{"formula": "IrLa2Ca(11-20) slab", "sg": "No. 166", "case": "4.1 Å thick", "xc": "HSE12+SOC", "computed bandgap energy [eV]": 0.0}
{"formula": "NbBe3", "sg": "No. 166", "case": "W replacing Nb (16-fold site), 1/12 substitution", "xc": "HSE", "remark": "doubtful: it includes the strain energy of another functional's geometry", "ΔE_sub [eV]": -0.1}
{"formula": "Ga3AlAs2Sb2", "sg": "C2", "case": "Pb substituting for Ga (site 2 of 2), 1 in 12", "xc": "vdW-DF3-opt1", "remark": "doubtful: it includes the strain energy of another functional's geometry", "ΔE_sub [eV]": 1.3}
{"formula": "LiBC (lithium borocarbide)", "sg": "No. 194", "case": "Cd replacing B, 1/18 substitution", "xc": "r²SCAN", "a [Å]": 2.787}
{"formula": "WTiTaZrC4", "sg": "No. 8", "xc": "r²SCAN", "mean atomic volume [Å³ per atom]": 11}
{"formula": "Zr3Hf4C7", "sg": "No. 166", "case": "neutral vacant C site (site 4 of 4), 42-atom supercell", "xc": "r²SCAN", "density of states within about 0.4 eV of the Fermi energy [states/eV per atom]": 0.140}
{"formula": "Sn3In12Mg", "sg": "No. 123", "case": "neutral vacant In site (site 1 of 5), 32-atom supercell", "xc": "r²SCAN", "maximum atomic displacement in the host lattice [Å]": 0.289}
{"formula": "L12 SnNi3", "sg": "No. 221", "case": "Lu replacing Sn, 1/8 substitution", "xc": "MS-B86bl", "remark": "doubtful: it includes the strain energy of another functional's geometry", "ΔE_sub [eV]": -0.1}
{"formula": "Pd3SbO8", "sg": "No. 166", "xc": "r²SCAN", "density of states within about 0.4 eV of the Fermi energy [states/eV per atom]": 0.453}
{"formula": "GaInPSb", "sg": "No. 24", "case": "neutral P on the Ga site, 32-atom supercell, referenced to the pure elements", "xc": "HSE", "remark": "doubtful: it includes the strain energy of another functional's geometry", "formation energy [eV]": 2.6}
{"formula": "Al2CuCoRu2", "sg": "No. 123", "xc": "HSE", "computed bandgap energy [eV]": 0.0}
{"formula": "Cd3ZnS3Te", "sg": "Cm", "xc": "vdW-DF3-opt1", "computed occupied-unoccupied gap [eV]": 0.109}
{"formula": "PdNiCo6Fe", "sg": "No. 8", "xc": "r²SCAN", "net magnetic moment μ [Bohr magnetons per atom]": 1.7}
{"formula": "Pd3Ti2", "sg": "No. 12", "case": "Cd replacing Ti, 1/12 substitution", "xc": "r²SCAN", "density of states within about 0.4 eV of the Fermi energy [states/eV per atom]": 0.703}
{"formula": "Au2Ba(110) slab", "sg": "No. 141", "case": "6.3 Å thick", "xc": "r²SCAN", "density of states within about 0.2 eV of the Fermi energy [states/eV per atom]": 0.165}
{"formula": "PtS (platinum(II) sulfide)", "sg": "No. 84", "case": "Sn replacing S, 1/16 substitution", "xc": "SevenNet-0 (machine-learned potential)", "ΔE_sub [eV]": 0.2}